ordered GaAs$_{0.5}$P$_{0.5}$ [Pmc2$_1$, No. 26] was studied in r²SCAN+rVV10, where its crystal density equals 4.79 g/cm^3, its energy above the convex hull of competing phases equals 16 meV atom⁻¹ and its cohesive energy E$_c$ equals 3.63 eV per atom. the magnesium rhodium telluride Mg$_4$Rh$_2$Te$_7$ [P6$_3$/mmc, No. 194] was studied in r2SCAN, where its crystal density equals 6.18 g/cm^3, its cohesive energy E$_c$ equals 3.32 eV per atom and its density of states at the Fermi level equals 0.188 per eV per atom.